Relaxed structures from a DFT study of these cases:
- Cu on Ga's site with added H near the interface of amorphous SiO2 on amorphous InGaZnO4
- Cu on Ga's site near the interface of amorphous SiO2 on amorphous InGaZnO4

They can include metastable forms and reference structures, such as a clean host or a free molecule. Learned potentials proposed many of the starting structures, and made any amorphous part.

A periodic cell (CuGa19HIn20O150Si35Zn20, charge +4, net moment 1 μB), relaxed in r2SCAN:
246
Lattice="11 0 0 0 11 0 0 0 26.3236" pbc="T T T"
Si 9.316 10.092 0.08
O 7.633 9.974 0.163
O 4.729 10.248 0.159
O 6.751 1.893 0.423
O 9.748 0.558 0.531
O 1.562 7.453 0.522
O 4.676 3.747 0.594
Zn 0.467 5.78 0.584
Ga 6.286 0.155 0.723
Zn 8.836 2.168 0.65
O 2.167 2.499 0.731
O 2.057 10.384 0.824
In 5.431 5.793 0.914
O 9.551 6.003 0.966
O 10.02 9.044 1.133
O 6.646 7.481 1.162
Zn 3.041 3.869 1.949
In 8.644 7.578 1.861
Ga 0.951 8.745 1.856
In 1.89 1 2.183
O 9.083 3.217 2.238
O 1.082 4.738 2.209
O 6.07 10.819 2.504
Zn 4.617 9.398 2.617
O 4.326 5.42 2.687
O 2.731 8.454 2.829
Ga 10.735 3.625 2.906
O 10.984 7.487 3.068
O 6.031 2.868 3.208
O 0.725 10.241 3.163
O 3.506 10.936 3.322
O 0.491 2.03 3.385
O 3.161 2.546 3.439
Zn 7.869 2.518 3.525
O 8.201 8.588 3.638
Zn 3.699 7.004 3.729
Ga 5.576 4.542 3.79
Zn 7.433 10.321 3.83
O 7.05 5.644 3.912
Zn 0.845 5.931 3.872
In 5.027 1.224 3.982
Ga 2.261 9.823 4.131
O 5.157 8.268 4.236
O 8.565 0.863 4.273
O 10.396 4.534 4.549
In 10.645 0.61 4.671
Zn 6.872 7.451 4.777
In 9.996 8.192 4.766
O 2.442 6.154 4.968
Ga 2.527 2.201 5.14
O 6.221 10.939 5.289
O 1.723 0.556 5.429
In 8.44 4.987 5.378
O 4.812 4.612 5.475
O 7.326 3.198 5.65
O 2.652 9.023 5.712
O 8.602 7.012 5.84
O 10.477 9.87 5.805
O 4.224 1.861 5.899
Zn 5.076 9.37 5.921
O 0.233 7.053 6.128
O 1.848 3.546 6.278
Ga 3.167 4.939 6.269
In 7.882 1.216 6.384
O 10.084 1.828 6.386
Zn 10.838 3.65 6.38
Ga 1.967 7.5 6.482
Ga 5.692 3.54 6.747
O 6.213 7.987 6.904
In 2.003 10.473 7.244
O 9.423 4.827 7.335
O 3.218 6.433 7.419
Ga 10.065 6.637 7.524
Ga 4.495 0.974 7.611
O 6.108 1.86 7.628
Zn 9.958 9.866 7.646
O 4.279 10.143 7.554
O 8.05 10.527 7.683
O 6.473 4.937 7.832
O 3.952 3.882 7.858
Ga 7.54 8.749 7.894
Zn 5.282 6.608 7.962
O 2.738 1.219 8.248
O 1.646 8.629 8.223
O 9.252 8.125 8.293
Zn 10.289 1.698 8.402
Ga 2.35 3.009 8.397
O 0.254 0.002 8.508
O 8.447 2.295 8.512
O 0.529 3.235 8.733
Ga 7.941 4.131 8.735
O 0.485 6.117 8.735
Ga 6.838 1.464 9.394
In 2.364 6.93 9.419
O 4.455 7.605 9.498
O 5.068 0.672 9.707
Zn 4.814 4.062 9.733
Ga 10.803 4.688 9.667
O 6.91 8.879 9.735
In 4.702 9.612 9.72
Zn 0.965 9.577 9.947
O 6.577 3.283 10.022
O 9.01 4.927 10.024
O 3.112 3.044 10.199
H 6.782 7.907 10.164
O 3.636 5.538 10.579
O 2.814 10.121 10.693
O 6.561 6.636 10.797
O 10.414 10.372 10.807
O 7.67 0.665 10.857
In 3.11 1.125 10.879
In 8.45 9.661 11.043
O 1.451 7.993 11.081
O 0.614 4.993 11.316
O 9.793 2.531 11.394
Ga 4.833 6.744 11.427
Zn 2.438 4.274 11.524
Cu 8.117 5.974 11.517
O 9.101 7.514 11.586
Ga 10.623 0.944 11.82
In 7.774 2.617 11.821
O 1.3 1.659 11.93
O 4.722 8.549 12.06
In 0.225 6.907 12.368
O 5.717 2.53 12.527
O 7.531 4.594 12.517
Zn 10.633 3.851 12.583
In 2.71 8.978 12.769
O 7.584 9.472 12.937
O 3.59 1.019 12.984
O 4.558 5.735 13.11
O 9.886 0.001 13.291
O 2.193 6.874 13.412
Si 5.046 1.411 13.538
O 2.458 4.163 13.453
O 10.176 5.525 13.583
Zn 8.549 7.902 13.617
Ga 5.739 9.135 13.58
O 5.919 0.088 13.728
O 10.459 8.386 13.697
O 1.359 10.245 13.722
Zn 7.897 0.165 13.936
In 5.958 4.304 13.883
Si 3.097 5.616 13.93
In 1.885 2 13.954
O 8.211 2.08 13.989
O 10.848 2.665 14.103
Si 10.836 9.907 14.112
O 6.616 7.657 14.373
O 4.057 9.181 14.544
O 5.002 2.557 14.708
Si 9.456 2.563 14.954
Si 9.771 5.467 15.167
O 8.665 6.667 15.391
O 9.07 4.048 15.466
O 3.449 5.61 15.498
O 6.416 5.228 15.571
Si 7.007 6.695 15.643
O 10.334 10.082 15.647
O 2.328 1.974 15.883
O 0.061 5.655 16.093
Si 4.028 9.633 16.13
O 9.706 1.577 16.195
O 5.353 10.549 16.292
O 7.873 10.791 16.374
O 2.716 10.463 16.549
Si 9.482 0.037 16.637
O 4.416 3.676 17.022
Si 3.595 5.059 17.029
O 6.639 7.372 17.045
Si 2.485 0.977 17.133
O 4.207 8.388 17.117
Si 6.497 0.147 17.243
O 6.28 1.745 17.377
O 2.088 4.875 17.603
Si 0.585 5.484 17.619
Si 5.255 7.441 17.906
O 3.768 1.387 18.049
Si 4.952 2.492 17.974
O 4.47 6.037 17.982
O 1.177 1.029 18.068
O 0.609 6.974 18.249
O 9.885 10.782 18.159
O 10.574 4.542 18.468
O 6.511 10.473 18.707
Si 10.899 0.748 19.004
O 10.035 2.084 19.287
O 5.75 8.031 19.335
O 5.35 3.09 19.422
O 2.625 8.061 19.605
Si 1.159 7.372 19.707
Si 10.327 3.593 19.761
Si 5.879 9.566 19.892
O 4.35 9.942 20.289
O 0.36 0.055 20.371
O 3.118 4.043 20.404
O 0.171 8.423 20.438
O 1.3 6.03 20.59
O 0.648 3.512 20.677
Si 4.693 3.866 20.668
O 9.115 4.149 20.714
O 5.278 5.367 20.869
Si 3.341 8.813 20.858
Si 1.767 4.575 21.087
Si 0.626 9.746 21.268
O 6.719 9.742 21.255
O 2.184 9.578 21.689
O 4.074 7.673 21.766
O 4.929 3.029 22.032
Si 5.031 6.41 22.078
Si 8.813 3.97 22.289
O 6.502 6.958 22.44
O 7.515 3.062 22.55
O 10.804 9.883 22.635
O 1.939 4.677 22.691
O 6.05 0.837 22.824
Si 6.727 10.372 22.764
O 8.928 8.052 22.864
Si 6.083 2.431 22.981
O 10.133 3.378 23.021
O 8.566 5.405 23.099
O 8.303 10.616 23.099
Si 7.875 6.901 23.234
O 4.392 5.566 23.343
Si 9.445 9.515 23.37
Si 2.95 5.025 23.885
O 6.056 9.4 23.856
O 5.767 2.845 24.528
Si 10.612 3.383 24.56
O 2.359 6.285 24.746
O 0.779 2.309 24.809
O 3.007 3.664 24.793
O 7.597 6.961 24.849
O 9.746 9.527 24.96
O 2.841 9.049 25.09
O 3.02 0.883 25.174
O 10.915 4.894 25.161
Si 2.285 2.341 25.43
O 9.217 3.149 25.407
In 8.707 5.272 25.569
In 6.171 8.44 25.627
Si 2.762 7.53 25.701
Si 3.142 10.428 25.921
Si 5.963 3.199 26.084
O 4.319 7.251 26.184
O 6.907 4.534 26.297

A periodic cell (CuGa19HIn20O150Si35Zn20, charge +4, net moment 1 μB), relaxed in r2SCAN:
246
Lattice="11 0 0 0 11 0 0 0 26.3236" pbc="T T T"
Si 9.323 10.092 0.09
O 7.638 9.969 0.169
O 4.722 10.243 0.18
O 6.749 1.89 0.431
O 9.756 0.553 0.546
O 1.567 7.451 0.532
Zn 8.841 2.163 0.64
O 4.675 3.745 0.6
Zn 0.466 5.778 0.582
Ga 6.29 0.15 0.723
O 2.167 2.494 0.738
O 2.05 10.376 0.828
In 5.427 5.79 0.921
O 9.552 6.004 0.983
O 10.019 9.038 1.148
O 6.64 7.483 1.174
Zn 3.04 3.864 1.95
In 8.636 7.579 1.861
Ga 0.951 8.752 1.854
In 1.883 0.997 2.186
O 9.086 3.221 2.228
O 1.082 4.733 2.212
O 6.07 10.821 2.506
Zn 4.609 9.403 2.591
O 4.316 5.419 2.692
O 2.744 8.462 2.835
Ga 10.731 3.62 2.905
O 10.995 7.492 3.08
O 6.034 2.876 3.214
O 0.729 10.243 3.164
O 3.507 10.939 3.32
O 0.495 2.031 3.395
O 3.167 2.552 3.449
Zn 7.871 2.504 3.497
O 8.19 8.599 3.648
Zn 3.689 7.002 3.729
Ga 5.564 4.545 3.798
Zn 7.427 10.335 3.836
O 7.03 5.66 3.923
Zn 0.845 5.922 3.86
In 5.021 1.233 3.982
Ga 2.262 9.834 4.141
O 5.173 8.249 4.226
O 8.571 0.865 4.273
O 10.393 4.534 4.551
In 10.651 0.613 4.682
Zn 6.87 7.469 4.804
In 10.007 8.195 4.769
O 2.425 6.163 4.975
Ga 2.532 2.203 5.149
O 6.207 10.949 5.285
O 1.737 0.555 5.433
In 8.441 4.977 5.372
O 4.804 4.625 5.483
O 7.316 3.21 5.659
O 2.667 9.019 5.713
O 8.554 7.019 5.765
O 10.531 9.858 5.798
O 4.232 1.874 5.912
Zn 5.065 9.387 5.914
O 0.205 7.037 6.158
O 1.846 3.55 6.286
Ga 3.159 4.946 6.274
In 7.882 1.232 6.378
O 10.079 1.842 6.383
Zn 10.835 3.657 6.391
Ga 1.952 7.506 6.486
Ga 5.681 3.544 6.753
O 6.23 7.992 6.868
O 9.412 4.861 7.34
In 2.008 10.467 7.257
O 3.215 6.44 7.418
Ga 4.503 0.969 7.625
O 6.114 1.866 7.636
Ga 10.117 6.625 7.613
Zn 9.981 9.85 7.638
O 4.287 10.137 7.567
O 8.099 10.528 7.61
O 6.466 4.949 7.838
O 3.947 3.888 7.866
Zn 5.275 6.626 7.943
Ga 7.519 8.784 7.927
O 1.625 8.604 8.212
O 2.744 1.22 8.252
O 9.242 8.113 8.273
Zn 10.287 1.666 8.396
Ga 2.346 3.005 8.398
O 8.454 2.311 8.526
O 0.277 10.99 8.496
O 0.52 3.223 8.728
Ga 7.933 4.141 8.743
O 0.503 6.085 8.794
Ga 6.827 1.495 9.409
In 2.379 6.946 9.426
O 4.469 7.585 9.511
O 5.064 0.694 9.706
Zn 4.802 4.054 9.735
Ga 10.817 4.641 9.715
O 6.892 8.945 9.692
In 4.785 9.6 9.735
O 6.579 3.312 10.036
O 9.017 4.931 10.036
Zn 0.954 9.585 9.963
O 3.101 3.036 10.203
H 6.752 7.434 10.415
O 3.629 5.526 10.595
O 2.845 10.093 10.684
O 10.375 10.334 10.824
O 7.661 0.689 10.862
In 3.116 1.103 10.857
O 6.571 6.574 10.895
In 8.399 9.655 10.975
O 1.464 7.994 11.098
O 0.627 4.964 11.35
O 9.818 2.519 11.409
Zn 2.453 4.248 11.55
Ga 4.787 6.738 11.45
Cu 8.221 5.919 11.596
O 9.143 7.466 11.605
Ga 10.613 0.902 11.815
In 7.797 2.597 11.839
O 1.303 1.601 11.93
O 4.739 8.532 12.074
In 0.265 6.89 12.395
O 5.738 2.52 12.54
Zn 10.668 3.819 12.622
O 7.583 4.553 12.563
In 2.725 8.994 12.768
O 7.602 9.454 12.904
O 3.614 0.989 12.966
O 4.582 5.709 13.119
O 9.912 0.013 13.342
O 2.229 6.86 13.416
Si 5.06 1.393 13.538
O 2.475 4.14 13.472
O 10.19 5.511 13.595
Zn 8.577 7.92 13.63
Ga 5.76 9.129 13.588
O 5.947 0.075 13.728
O 10.485 8.385 13.706
O 1.381 10.25 13.757
Zn 7.926 0.15 13.917
In 5.972 4.264 13.909
Si 3.118 5.592 13.943
In 1.889 1.918 13.954
O 8.226 2.07 14.01
O 10.875 2.647 14.139
Si 10.853 9.905 14.14
O 6.65 7.671 14.396
O 4.073 9.18 14.547
O 4.99 2.524 14.721
Si 9.474 2.544 14.975
Si 9.788 5.452 15.182
O 8.687 6.656 15.402
O 9.092 4.032 15.485
O 3.472 5.599 15.51
O 6.433 5.227 15.571
Si 7.031 6.69 15.655
O 10.351 10.054 15.678
O 2.37 1.944 15.878
O 0.083 5.646 16.099
Si 4.048 9.62 16.138
O 9.719 1.556 16.215
O 5.368 10.543 16.299
O 7.888 10.769 16.4
O 2.735 10.441 16.572
Si 9.495 0.015 16.66
O 4.433 3.667 17.035
Si 3.613 5.05 17.043
Si 2.508 0.959 17.144
O 6.666 7.351 17.065
O 4.236 8.37 17.115
Si 6.511 0.137 17.257
O 6.297 1.736 17.39
O 2.105 4.87 17.614
Si 0.602 5.478 17.628
Si 5.278 7.429 17.92
Si 4.969 2.483 17.988
O 4.489 6.026 17.997
O 1.191 1.027 18.064
O 3.784 1.377 18.062
O 9.904 10.769 18.182
O 0.62 6.969 18.254
O 10.588 4.536 18.472
O 6.514 10.467 18.722
Si 10.92 0.743 19.014
O 10.054 2.078 19.293
O 5.763 8.024 19.348
O 5.363 3.084 19.435
O 2.632 8.058 19.613
Si 1.165 7.371 19.713
Si 10.341 3.588 19.766
Si 5.886 9.559 19.909
O 4.357 9.932 20.305
O 0.394 0.056 20.378
O 3.133 4.052 20.41
O 0.177 8.424 20.441
O 1.304 6.029 20.597
O 0.665 3.509 20.68
Si 4.706 3.863 20.679
O 9.127 4.144 20.715
O 5.301 5.36 20.887
Si 3.347 8.803 20.871
Si 1.778 4.576 21.093
Si 0.636 9.743 21.278
O 6.726 9.739 21.271
O 2.191 9.561 21.707
O 4.078 7.659 21.774
O 4.934 3.022 22.042
Si 5.042 6.403 22.093
Si 8.822 3.968 22.291
O 7.523 3.059 22.549
O 6.506 6.962 22.461
O 10.806 9.886 22.638
O 1.948 4.676 22.696
O 6.057 0.836 22.84
Si 6.731 10.37 22.78
O 8.936 8.05 22.878
Si 6.092 2.431 22.989
O 10.144 3.381 23.022
O 8.571 5.403 23.098
O 8.306 10.611 23.12
Si 7.885 6.896 23.245
O 4.4 5.558 23.357
Si 9.453 9.514 23.384
Si 2.955 5.019 23.894
O 6.048 9.404 23.871
O 5.777 2.852 24.534
Si 10.607 3.384 24.567
O 0.773 2.307 24.82
O 3.006 3.657 24.799
O 2.364 6.28 24.756
O 7.608 6.953 24.862
O 9.761 9.524 24.973
O 2.842 9.044 25.095
O 3.016 0.877 25.182
O 10.914 4.89 25.173
Si 2.28 2.336 25.435
O 9.2 3.142 25.391
In 8.714 5.262 25.587
In 6.178 8.431 25.63
Si 2.764 7.526 25.709
Si 3.138 10.422 25.927
Si 5.965 3.199 26.092
O 4.321 7.251 26.192
O 6.907 4.534 26.315

A periodic cell (CuGa19HIn20O150Si35Zn20, charge +1, net moment 2 μB), relaxed in r2SCAN:
246
Lattice="11 0 0 0 11 0 0 0 26.3236" pbc="T T T"
O 6.894 4.549 0.002
Si 9.341 10.094 0.126
O 4.755 10.286 0.1
O 7.647 9.976 0.199
O 6.74 1.899 0.422
O 9.787 0.557 0.504
O 1.567 7.471 0.521
Zn 8.858 2.158 0.611
O 4.66 3.755 0.586
Zn 0.467 5.782 0.587
Ga 6.297 0.161 0.732
O 2.165 2.505 0.731
O 2.096 10.416 0.815
In 5.423 5.805 0.929
O 9.561 6.022 0.999
O 6.649 7.485 1.169
O 10.027 9.033 1.178
In 8.646 7.576 1.89
Ga 0.935 8.727 1.888
Zn 3.025 3.878 1.963
In 1.894 1.002 2.187
O 9.086 3.237 2.197
O 1.092 4.739 2.208
O 6.067 10.807 2.502
O 4.323 5.419 2.689
Zn 4.622 9.392 2.659
O 2.728 8.461 2.83
Ga 10.726 3.618 2.879
O 10.994 7.477 3.091
O 0.738 10.248 3.148
O 6.039 2.86 3.187
O 3.516 10.94 3.321
O 0.501 2.035 3.379
O 3.174 2.548 3.436
Zn 7.888 2.489 3.465
Zn 3.689 7.007 3.742
O 8.194 8.57 3.665
Ga 5.579 4.528 3.785
Zn 7.431 10.308 3.845
O 7.041 5.646 3.903
Zn 0.836 5.914 3.901
In 5.041 1.224 3.991
Ga 2.261 9.843 4.144
O 8.572 0.845 4.245
O 5.158 8.251 4.236
O 10.397 4.528 4.524
In 10.649 0.609 4.666
Zn 6.869 7.437 4.824
In 9.996 8.182 4.784
O 2.447 6.145 4.962
Ga 2.543 2.196 5.14
In 8.44 4.96 5.349
O 6.208 10.934 5.285
O 1.747 0.548 5.404
O 4.801 4.596 5.46
O 7.316 3.187 5.63
O 2.67 9.018 5.703
O 8.623 6.974 5.841
O 10.536 9.851 5.788
O 4.242 1.871 5.901
Zn 5.073 9.368 5.924
O 0.246 7.016 6.117
O 10.094 1.834 6.344
O 1.858 3.546 6.261
Ga 3.165 4.939 6.264
In 7.911 1.22 6.368
Zn 10.85 3.628 6.356
Ga 1.966 7.515 6.511
Ga 5.684 3.531 6.737
O 6.224 7.974 6.883
O 9.435 4.797 7.298
In 1.991 10.468 7.25
O 3.231 6.418 7.412
Ga 10.06 6.616 7.506
Ga 4.51 0.958 7.624
O 6.119 1.859 7.619
Zn 9.998 9.834 7.65
O 4.285 10.13 7.565
O 8.108 10.496 7.582
O 6.505 4.953 7.757
O 3.966 3.881 7.874
Ga 7.526 8.759 7.917
Zn 5.265 6.618 7.952
O 2.756 1.223 8.213
O 1.655 8.579 8.181
O 9.246 8.093 8.291
Zn 10.329 1.629 8.37
Ga 2.372 2.991 8.414
O 8.47 2.266 8.475
O 0.315 10.958 8.475
Ga 7.972 4.101 8.635
O 0.549 3.205 8.724
O 0.491 6.093 8.721
Ga 6.827 1.517 9.396
In 2.348 6.954 9.426
O 4.428 7.588 9.509
O 5.062 0.695 9.687
Ga 10.851 4.655 9.657
O 6.878 8.93 9.68
In 4.766 9.598 9.716
Zn 4.815 4.04 9.764
O 9.044 4.891 9.944
O 6.623 3.356 9.972
Zn 0.944 9.631 9.989
O 3.115 3.019 10.219
H 6.688 7.395 10.395
O 3.605 5.515 10.596
O 2.852 10.107 10.714
O 7.664 0.713 10.829
O 6.492 6.525 10.842
In 3.156 1.109 10.943
In 8.377 9.709 10.916
O 10.341 10.337 10.874
O 1.441 7.989 11.099
O 0.618 4.952 11.319
Cu 8.141 5.758 11.402
O 9.776 2.506 11.453
Ga 4.751 6.718 11.474
Zn 2.436 4.238 11.555
O 9.134 7.28 11.701
Ga 10.599 0.893 11.866
In 7.748 2.615 11.854
O 1.295 1.601 11.968
O 4.724 8.515 12.076
O 5.728 2.486 12.397
In 0.219 6.881 12.386
Zn 10.663 3.807 12.614
O 7.556 4.598 12.657
In 2.704 8.975 12.758
O 7.599 9.452 12.828
O 3.624 1.042 13.026
O 4.571 5.695 13.143
O 9.917 0.031 13.426
O 2.213 6.859 13.414
Si 5.11 1.48 13.55
O 2.463 4.147 13.485
Zn 8.553 7.886 13.548
O 10.271 5.461 13.643
Ga 5.764 9.169 13.552
O 5.957 0.095 13.679
O 10.461 8.379 13.729
Zn 7.924 0.159 13.837
O 1.375 10.213 13.776
Si 3.106 5.601 13.947
In 1.923 1.957 14.004
O 8.22 2.08 14.032
In 5.912 4.16 13.992
O 10.874 2.641 14.142
Si 10.847 9.886 14.173
O 6.663 7.731 14.395
O 4.082 9.199 14.537
O 5.042 2.459 14.81
Si 9.484 2.533 14.983
Si 9.789 5.436 15.191
O 8.675 6.631 15.384
O 9.109 4.015 15.532
O 3.419 5.628 15.527
O 6.378 5.281 15.572
Si 7.024 6.717 15.628
O 10.379 10.025 15.731
O 2.121 1.996 15.977
O 0.062 5.676 16.137
Si 4.062 9.671 16.11
O 9.735 1.544 16.23
O 5.387 10.578 16.289
O 7.901 10.769 16.445
O 2.747 10.496 16.527
Si 9.509 0.007 16.675
O 6.676 7.401 17.045
O 4.4 3.722 17.081
Si 3.6 5.103 17.059
O 4.239 8.436 17.119
Si 2.473 0.985 17.157
Si 6.519 0.174 17.252
O 6.316 1.772 17.404
O 2.101 4.946 17.671
Si 0.584 5.509 17.651
Si 5.29 7.483 17.893
O 3.789 1.399 18.027
Si 4.966 2.508 17.961
O 4.487 6.092 17.992
O 1.254 0.926 18.215
O 9.908 10.762 18.208
O 0.562 6.999 18.291
O 10.587 4.544 18.491
O 6.493 10.515 18.73
Si 10.915 0.713 19.065
O 10.07 2.073 19.299
O 5.772 8.06 19.337
O 5.364 3.075 19.432
O 2.607 8.091 19.609
Si 1.153 7.384 19.733
Si 10.348 3.582 19.771
Si 5.888 9.59 19.908
O 4.356 9.947 20.317
O 3.141 4.039 20.429
O 0.288 0.044 20.477
O 0.17 8.411 20.503
O 1.327 6.032 20.591
O 0.673 3.512 20.682
Si 4.718 3.851 20.678
O 9.128 4.131 20.711
O 5.304 5.353 20.88
Si 3.344 8.816 20.866
Si 1.786 4.578 21.096
Si 0.624 9.732 21.34
O 6.735 9.765 21.264
O 4.068 7.652 21.75
O 2.197 9.58 21.712
O 4.956 3.009 22.038
Si 5.038 6.401 22.083
Si 8.832 3.971 22.293
O 7.54 3.048 22.543
O 6.496 6.966 22.451
O 1.942 4.698 22.695
O 10.847 9.825 22.733
Si 6.764 10.367 22.787
O 6.084 0.834 22.869
O 8.919 8.045 22.878
Si 6.111 2.431 23.002
O 10.167 3.414 23.014
O 8.559 5.411 23.058
O 8.344 10.611 23.106
Si 7.871 6.888 23.249
O 4.394 5.556 23.34
Si 9.452 9.489 23.425
Si 2.943 5.045 23.898
O 6.095 9.382 23.86
O 5.782 2.877 24.531
Si 10.585 3.421 24.583
O 2.378 6.329 24.73
O 0.753 2.332 24.823
O 2.989 3.684 24.797
O 7.595 6.929 24.86
O 9.723 9.461 25.011
O 3.009 0.91 25.145
O 2.85 9.073 25.082
O 10.923 4.909 25.186
O 9.149 3.153 25.335
Si 2.261 2.358 25.433
In 8.725 5.256 25.631
In 6.2 8.454 25.647
Si 2.767 7.56 25.709
Si 3.16 10.459 25.907
Si 5.961 3.212 26.1
O 4.322 7.274 26.193

A periodic cell (CuGa19HIn20O150Si35Zn20, net moment 1 μB), relaxed in r2SCAN:
246
Lattice="11 0 0 0 11 0 0 0 26.3236" pbc="T T T"
Si 9.339 10.033 0.104
O 4.776 10.274 0.051
O 7.645 9.934 0.152
O 9.789 0.51 0.404
O 6.745 1.864 0.358
O 4.656 3.728 0.547
O 1.555 7.457 0.514
Zn 8.869 2.107 0.59
Zn 0.471 5.746 0.607
Ga 6.314 0.136 0.704
O 2.182 2.493 0.72
O 2.132 10.428 0.802
In 5.411 5.774 0.906
O 9.562 5.992 0.985
O 6.642 7.452 1.167
O 10.007 9.005 1.196
In 8.645 7.523 1.905
Ga 0.947 8.669 1.921
Zn 3.014 3.857 1.987
In 1.948 0.987 2.197
O 9.081 3.17 2.165
O 1.09 4.701 2.209
O 6.123 10.742 2.464
O 4.338 5.37 2.666
Zn 4.69 9.327 2.666
O 2.771 8.415 2.802
Ga 10.71 3.569 2.868
O 6.053 2.801 3.083
O 0.009 7.429 3.095
O 0.802 10.203 3.136
O 0.497 1.979 3.333
O 3.588 10.896 3.286
O 3.188 2.505 3.446
Zn 7.93 2.434 3.496
Ga 5.609 4.457 3.737
Zn 3.714 6.958 3.732
O 8.204 8.474 3.691
Zn 7.476 10.235 3.817
O 7.065 5.57 3.94
In 5.108 1.178 3.967
Zn 0.815 5.849 3.959
Ga 2.336 9.806 4.125
O 8.662 0.721 4.204
O 5.198 8.178 4.227
O 10.352 4.482 4.487
In 10.73 0.526 4.65
In 10.001 8.113 4.804
O 2.492 6.086 4.949
Zn 6.878 7.351 4.854
Ga 2.638 2.173 5.19
O 6.235 10.845 5.234
O 1.851 0.507 5.38
O 7.386 2.947 5.433
O 4.84 4.5 5.413
In 8.325 4.858 5.517
O 2.783 8.957 5.659
O 10.675 9.757 5.781
O 4.358 1.857 5.904
O 8.642 6.903 5.899
Zn 5.081 9.35 5.909
O 0.269 6.888 6.052
Zn 10.931 3.583 6.212
In 8.033 1.095 6.332
O 10.226 1.769 6.314
O 1.933 3.533 6.28
Ga 3.262 4.917 6.286
Ga 1.977 7.468 6.435
Ga 5.732 3.357 6.641
O 6.233 7.939 6.907
In 2.086 10.436 7.239
O 9.608 4.664 7.262
O 6.855 4.668 7.405
O 3.215 6.4 7.42
Ga 10.061 6.535 7.462
O 8.272 10.368 7.47
O 6.241 1.707 7.562
O 4.294 10.104 7.583
Ga 4.563 0.927 7.69
Zn 10.163 9.682 7.674
O 4.092 3.874 7.884
Ga 7.57 8.718 7.936
Zn 5.005 6.993 8.018
O 1.547 8.539 7.993
O 2.796 1.278 8.152
Zn 10.501 1.603 8.335
O 9.269 8.001 8.323
O 8.609 2.101 8.438
Ga 2.467 3.029 8.504
Ga 8.117 3.92 8.538
O 0.426 10.912 8.477
O 0.41 6.099 8.756
O 0.641 3.193 8.896
Ga 6.935 1.429 9.339
In 2.099 7.155 9.458
O 5.093 0.747 9.647
O 4.193 7.771 9.573
O 6.891 9.048 9.64
Zn 4.964 4.13 9.74
Ga 10.795 4.656 9.693
O 8.97 4.975 9.83
O 6.738 3.238 9.887
In 4.839 9.677 9.875
Zn 1.01 10.019 10.2
O 3.245 3.184 10.282
O 5.788 5.786 10.443
H 9.154 7.163 10.534
O 2.989 5.858 10.802
O 7.607 0.66 10.867
In 8.445 9.725 10.91
O 2.935 10.342 10.868
O 10.316 10.652 10.856
Cu 7.494 5.391 10.973
In 3.436 1.327 11.168
O 1.339 8.288 11.157
O 0.368 5.045 11.424
Ga 4.518 6.738 11.357
O 9.248 7.634 11.378
O 9.598 2.64 11.495
Zn 2.195 4.262 11.549
Ga 10.577 1.138 11.92
In 7.533 2.537 11.883
O 1.317 1.811 11.984
O 4.738 8.524 12.068
O 5.421 2.192 12.183
In 0.222 7.002 12.395
O 7.402 4.526 12.621
Zn 10.196 4.06 12.657
In 2.705 9.101 12.781
O 7.572 9.449 12.812
O 4.471 5.783 13.143
O 3.488 1.015 13.334
O 9.887 0.142 13.432
O 2.357 4.254 13.508
O 2.113 6.978 13.485
Zn 8.492 7.821 13.451
Ga 5.766 9.15 13.549
Si 5.037 1.46 13.607
O 9.929 5.747 13.673
O 10.311 8.454 13.678
O 5.912 0.084 13.757
Zn 7.893 0.154 13.796
O 1.296 10.21 13.796
Si 3.018 5.698 13.944
O 8.105 2.082 14.049
In 1.796 2.177 14.036
In 5.862 4.36 14.012
O 10.72 2.807 14.104
Si 10.762 9.94 14.149
O 6.71 7.684 14.357
O 4.079 9.178 14.56
O 5.186 2.58 14.733
Si 9.358 2.592 14.976
Si 9.652 5.525 15.272
O 8.97 4.077 15.524
O 3.359 5.699 15.527
O 6.306 5.375 15.674
O 8.622 6.699 15.726
Si 6.978 6.8 15.719
O 10.294 10.059 15.713
O 2.019 2.149 16.016
O 0.031 5.63 16.101
Si 3.981 9.727 16.104
O 9.668 1.593 16.21
O 5.324 10.589 16.338
O 2.688 10.626 16.428
O 7.843 10.794 16.482
Si 9.448 0.051 16.66
O 4.386 3.777 17.044
Si 3.555 5.143 17.038
O 6.487 7.609 17.018
Si 2.409 1.081 17.128
O 4.032 8.529 17.18
Si 6.464 0.201 17.274
O 6.269 1.803 17.387
Si 0.555 5.504 17.621
O 2.064 4.928 17.658
Si 4.931 2.56 17.932
Si 5.127 7.584 17.902
O 3.736 1.47 17.997
O 4.4 6.152 17.989
O 1.223 0.954 18.218
O 9.873 10.797 18.187
O 0.565 7.001 18.253
O 10.546 4.567 18.481
O 6.426 10.575 18.769
Si 10.879 0.732 19.054
O 10.033 2.091 19.297
O 5.649 8.118 19.35
O 5.34 3.121 19.4
O 2.588 8.114 19.621
Si 1.138 7.39 19.703
Si 10.317 3.601 19.759
Si 5.824 9.636 19.935
O 3.113 4.018 20.431
O 4.304 10.001 20.387
O 0.245 0.046 20.46
O 0.138 8.41 20.463
O 1.318 6.038 20.561
O 0.647 3.526 20.662
Si 4.696 3.864 20.663
O 9.107 4.149 20.71
O 5.248 5.378 20.859
Si 3.304 8.836 20.893
Si 1.764 4.585 21.084
Si 0.57 9.727 21.319
O 6.709 9.767 21.271
O 2.134 9.577 21.725
O 4.032 7.669 21.771
O 4.972 3.007 22.004
Si 5.001 6.41 22.08
Si 8.825 3.949 22.291
O 6.472 6.945 22.436
O 7.552 2.994 22.517
O 1.912 4.715 22.68
O 10.782 9.813 22.701
Si 6.723 10.343 22.806
O 6.055 0.817 22.88
O 8.889 8.005 22.851
Si 6.109 2.417 22.984
O 10.171 3.406 23.001
O 8.522 5.375 23.066
Si 7.839 6.857 23.246
O 8.299 10.566 23.157
O 4.368 5.549 23.327
Si 9.416 9.439 23.428
O 6.037 9.341 23.846
Si 2.915 5.046 23.89
O 5.783 2.897 24.498
Si 10.587 3.402 24.576
O 2.358 6.333 24.716
O 0.757 2.314 24.811
O 2.972 3.68 24.772
O 7.57 6.905 24.854
O 9.726 9.355 25.003
O 3.023 0.908 25.115
O 2.845 9.066 25.073
O 10.926 4.888 25.18
O 9.149 3.128 25.316
Si 2.266 2.347 25.425
In 8.723 5.229 25.626
Si 2.755 7.556 25.705
In 6.18 8.434 25.65
Si 3.175 10.458 25.889
Si 5.965 3.191 26.078
O 4.309 7.254 26.181
O 6.899 4.525 26.317
